Simulation summary

We ran r2SCAN on PbHg2Sc3Hf3N5 (P3m1) and found that its magnetic moment per atom is 0.00 μB/atom.
We ran r2SCAN on Ag7PSe6 (P213) and found that its magnetic moment per atom is 0.00 μB/atom.
When Ba8Ru4TaW3O24 (Pm-3m) is calculated with r2SCAN, the magnetic moment per atom is 0.03 μB/atom.
We ran r2SCAN on Li3TaO4 (Pmn21) and found that its magnetic moment per atom is 0.00 μB/atom.